Calculated properties

* Na2Ge2O5 (P2_1/c, #14): DFT-r2SCAN mass per unit volume 3.55 g/cm3, formation energy with respect to competing phases 17 meV/atom, atomisation energy per atom 4.58 eV per atom
* Ge2Si (P4_2/ncm, #138): r2SCAN+rVV10 mass per unit volume 4.29 g/cm3, formation energy with respect to competing phases 55 meV/atom, atomisation energy per atom 4.26 eV per atom